Computed values

Within r2SCAN with HSE06 band edges, N replacing S in YMgInS$_4$ (space group Imma) (site 8i at 0.24 0.25 0.01, in the growth that favours it most) (remark: further charges may be stable) is found to have a formation energy (charge +3, Fermi level at VBM) of 1.27 eV, a formation energy (charge +2, Fermi level at VBM) of 1.92 eV, a formation energy (charge +1, Fermi level at VBM) of 2.77 eV and a formation energy (charge -1, Fermi level at VBM) of 3.65 eV.